{"formula": "gas-phase dissociative electron attachment e⁻ + Sn(allyl)Me3 → SnMe3 + allyl⁻", "xc": "PBE0-D3(BJ)//ωB97X-D3(BJ)", "remark": "not checked against measurements", "thermodynamic energy threshold E_thr at 0 K [eV]": 1.82}